compound	symmetry	system	theory	computed energy band gap [eV]
ZrOSe (001) surface	P2<sub>1</sub>3	thickness t = 8.7 Å	HSE03	2.13